Within GGA-PBEsol, a S dopant on a N site (next to 1 Al and 3 Ga) in AlGa3N2P2 (space group #156) (doped with 12.5% sulfur) is found to have a computed HOMO-LUMO gap of 0.000 eV.